First-principles data

RPBE run on interstitial O at the coincidence interface of C54 TiSi2(001) with Ru(0001), one solute atom per 0.79 nm², matched at 1:3 surface cells, rotated by 29.9°, Ru strained by 2% and 1.4%, with a the shortest axis and c the longest (remark: not checked against measurements; an idealized interface, with no sites tried inside the Ru) finished: segregation energy of the most favorable segregation site, with respect to an interstitial site in bulk TiSi2 (negative for binding) = -0.55 eV
DFT-r2SCAN run on B on an interstitial site at the (131) twin boundary in C54-structured TiSi2, one impurity atom per 0.73 nm², a being the shortest cell edge and c the longest (remark: not checked against measurements) finished: segregation energy of the most favorable segregation site, with respect to an interstitial site in bulk TiSi2 (negative for binding) = -0.32 eV
RPBE run on interstitial C at the metastable form of the coincidence interface of C54 TiSi2(001) with N-terminated TiN(111), one solute atom per 1.38 nm², matched at 7:19 surface cells, rotated by 4.2°, TiN strained by -3.1% and -3.6%, with a the shortest axis and c the longest (remark: not checked against measurements; an idealized interface, with no sites tried inside the TiN; the clean interface may be only metastable) finished: segregation energy of the most favorable segregation site, with respect to an interstitial site in bulk TiSi2 (negative for binding) = -2.00 eV
DFT-r2SCAN run on interstitial B at the coincidence interface of C54 TiSi2(001) with bcc Ta(110), most stable interstitial site, one solute atom per 1.18 nm², matched at 6:15 surface cells, rotated by 10.7°, Ta strained by 1.6% and 0.2%, with a the shortest axis and c the longest (remark: not checked against measurements; an idealized interface, with no sites tried inside the Ta) finished: ΔE for moving the solute from an interstitial site in bulk TiSi2 to the segregation site (negative = downhill) = -1.01 eV
DFT-r2SCAN run on interstitial B at the coincidence interface of C54 TiSi2(001) with Si-terminated 3C-SiC(111), one solute atom per 0.59 nm², matched at 3:7 surface cells, rotated by 10.7°, SiC strained by 1.6% and 1%, with a the shortest axis and c the longest (remark: not checked against measurements; an idealized interface, with no sites tried inside the SiC) finished: segregation energy of the most favorable segregation site, with respect to an interstitial site in bulk TiSi2 (negative for binding) = -0.30 eV
DFT-r2SCAN run on interstitial C at the metastable form of the coincidence interface of C54 TiSi2(001) with N-terminated wurtzite AlN(000-1), most stable interstitial site, one solute atom per 0.79 nm², matched at 4:9 surface cells, rotated by 0.1°, AlN strained by 2.5% and 1.9%, with a the shortest axis and c the longest (remark: not checked against measurements; an idealized interface, with no sites tried inside the AlN; the clean interface may be only metastable) finished: ΔE for moving the solute from an interstitial site in bulk TiSi2 to the segregation site (negative = downhill) = -2.05 eV